First-principles data

Within PBEsol ΔSCF on r2SCAN+rVV10 geometries, a C atom (in C4H11O2Si; bonded to 3 H and C) of the adsorbed product of the step O-Si(nPr)(OMe)2* + H2O → O-Si(nPr)(OH)(OMe)* + MeOH (earlier: Si(nPr)(OMe)3 binds at O-H and loses OMe as MeOH) on (101) surface of α-cristobalite SiO₂ with a single-silanol density of 4.9 nm⁻² (adsorption density 0.61 nm⁻²) (remark: its lab check passed, but had no case like this; the product may have lower forms) is found to have an EB(C 1s) (adsorbate-free surface E_vac = 0, calibrated to one experimental line) of 290.05 eV.